Calculated properties

Formula	Symmetry	System	Method	Theoretical band-gap energy [eV]	measured
Si	C2/m	biaxially strained by +1.5% in the (001) plane	B3LYP	1.32	unstrained Si (diamond structure, Fd-3m): band gap 1.1 eV (0 K)
SrAgIn	C2/m	-	r2SCAN+SOC	0.00	-
Si2N2O	Cmc21	biaxially strained by -0.8% in the (100) plane	evGW0@PBEsol	7.35	-
Sn3GeO8	P-4m2	-	HSE06	2.82	-